Formula & System & Functional & Remark & ¹⁷O quadrupole coupling C_Q (eQV_zz/h) [MHz] \\
\hline
amorphous InGaZnO4 (cooled at 270 K/ps) & O atom (bonded to 2 In and 1 Ga at 1.80 to 2.14 Å), defect-free, quenched sample 4 & HSE06 on r2SCAN geometries & such values missed their lab check; a learned potential made the glass & 5.86 \\